Within MACE-MPA-0 (machine-learned potential), β-Nb₂C is found to have a highest zone-centre vibration of the computed cell of 566.3 cm⁻¹.
LiTiPdTl (F-43m) was studied in PET-OMAD-S (machine-learned potential), where its shear modulus (Hill average) equals 35.34 GPa, its Young's modulus (Hill average) equals 95.77 GPa, its elastic constant C11 equals 128.7 GPa, its elastic constant C12 equals 100.6 GPa, its elastic constant C44 equals 64.40 GPa and its Poisson's ratio (Hill average) equals 0.355.
Within DFT-LDA, SrZnW2O8 (I-4) (remark: doubtful) is found to have a hole mass (harmonic mean over directions) of 2.110 m_e.
In₂GaP₃ (P3m1) (ε_biax = -1.5% in the (0001) plane) was studied in QSGW, where its calculated smallest direct gap equals 1.790 eV.
TiMoCo6 (P4/mmm) was studied in PBEsol+SOC, where its density of states within about 0.2 eV of the Fermi level equals 0.960 states/eV per atom.
BaRuP (P4/nmm) (on the lattice of SrRuP) was studied in DFT (PBEsol), where its resistivity from phonons at 300 K (in the basal plane) equals 61.16 μΩ cm, its resistivity from phonons at 300 K (along c) equals 51.53 μΩ cm, its electron-phonon coupling constant λ equals 0.469 and its electrons' mean free path at 300 K equals 3.379 nm.
AlSbO4 (Cmmm) was studied in r2SCAN meta-GGA, where its density equals 5.782 g/cm³, its mean distance to the nearest neighbour equals 1.926 Å, its lattice constant a equals 6.286 Å, its lattice constant b equals 6.446 Å, its lattice constant c equals 3.016 Å and its mean distance from the Sb site to its 6 nearest neighbours equals 1.979 Å.
Within DFT-LDA, CoZn (Pm-3m) is found to have a volume of 11 Å³ per atom.
Zr₄Ag (I4/mmm) was studied in HSE06 hybrid DFT, where its formation energy equals 0.0 eV per atom.
Ba3SrN4Br2 (P1) was studied in DFT (PBEsol) (remark: without LO-TO splitting), where its highest zone-center phonon equals 1303 cm⁻¹.
Within PET-MAD-S 1.6 (machine-learned potential), hcp Ti (ε_biax = +1.2% in the (10-10) plane) is found to have an energy relative to the unstrained cell of 2.642 meV/atom and a mean in-plane stress, positive in tension of 1.982 GPa.
In₂PbI₆ (R3) was studied in r2SCAN meta-GGA, where its density equals 5.142 g/cm³, its mean distance to the nearest neighbour equals 3.027 Å, its lattice constant a equals 8.084 Å, its lattice constant c equals 20.51 Å and its mean distance from the I site to its first shell of neighbours equals 3.146 Å.
Within MACE-MPA-0 (machine-learned potential), TaVWRu (P4mm) is found to have an elastic constant C44 of 82.56 GPa, a Poisson's ratio (Hill average) of 0.336, a longitudinal speed of sound in a polycrystal of 5.330 km/s, a transverse speed of sound in a polycrystal of 2.651 km/s and an elastic Debye temperature of 355.5 K.
TiCo₅ (Cmmm) was studied in DFT (PBEsol), where its longitudinal speed of sound in a polycrystal equals 6.460 km/s, its transverse speed of sound in a polycrystal equals 3.482 km/s and its elastic Debye temperature equals 521.4 K.
Rb2TiBr6 (I4/m) was studied in HSE06 hybrid DFT, where its calculated smallest direct gap equals 2.679 eV.
Within r2SCAN meta-GGA, ordered Zn₀.₂₅Cd₀.₇₅Te₀.₇₅Se₀.₂₅ (R3m) is found to have a formation energy of -0.6 eV per atom.